Calculated properties

crystal, space group, method, result
Y3Ni7Cu2, R-3m, DFT (r2SCAN), interband contribution to ε2 at 0.5 eV 98; interband contribution to ε2 at 0.75 eV 74; interband contribution to ε2 at 1 eV 55; interband contribution to ε2 at 1.25 eV 38; interband contribution to ε2 at 1.5 eV 30; interband contribution to ε2 at 2 eV 19
Mg3Ga12Al, P4/mmm, DFT (r2SCAN), interband contribution to ε2 at 3 eV 6.2; interband contribution to ε2 at 5 eV 1.5
TiTaSn4, I4/mcm, DFT (r2SCAN), interband contribution to ε2 at 3 eV 16; interband contribution to ε2 at 5 eV 12
AuSc₄C₂As, P6̄m2, DFT (r2SCAN), interband contribution to ε2 at 0.5 eV 17; interband contribution to ε2 at 0.75 eV 14; interband contribution to ε2 at 1 eV 12; interband contribution to ε2 at 1.25 eV 8.4; interband contribution to ε2 at 1.5 eV 5.5; interband contribution to ε2 at 2 eV 22